Calculated properties

With HSE06, we obtain for TiSe2O6 [No. 205] (remark: without LO-TO splitting) a highest Γ-point phonon frequency of 943 1/cm.
With r2SCAN, we obtain for double perovskite AlSr2SbO6 a hole effective mass in the heaviest direction of 1.71 m₀, an energy separation between the highest and second-highest valence bands at the VBM k-point of 0.00 eV, a smallest direct gap between the first and second conduction bands near the band edge of 2.90 eV and a minimum VB1–VB2 splitting over states near the VBM of 0.00 eV.
Calculations on In3Rb2 [No. 139] with r2SCAN+rVV10 yield a calculated E_gap of 0.3 eV.
Calculations on SnLuSbO6 [No. 149] (temperature: 300, carriers: electrons, doping: 19) with r2SCAN yield an ion-clamped dielectric constant passed to AMSET of 3.8, an ε_static as supplied to AMSET of 11.8, an effective polar-optical-phonon (POP) energy of 55 meV and an input longitudinal modulus for the AMSET calculation of 275 GPa.